Computed values

Within r2SCAN shifted to the HSE06 gap, Rb2Cu2CrS4 in P42/mcm is found to have a n(E ⊥ c) at 589 nm of 2.59 and an index of refraction along c at a wavelength of 589 nm of 2.01. Within r2SCAN+rVV10 shifted to the HSE06 gap, BaOsO4I in C2/m is found to have a RI at 589 nm (along b) of 2.24, a real part of the refractive index for E ∥ a at 589 nm of 2.28 and a refractive index at 589 nm normal to the ab plane of 2.72. Within HSE06, Li5USe5 in C2/m is found to have a calculated minimum direct energy gap of 1.98 eV. Mg3HgTe4 in P-43m was studied in r2SCAN+rVV10, where its mean atoms-in-molecules (AIM) basin volume for Mg equals 7.6 Å^3, its mean atoms-in-molecules (AIM) basin volume for Hg equals 29.7 Å^3 and its mean atoms-in-molecules (AIM) basin volume for Te equals 54.3 Å^3.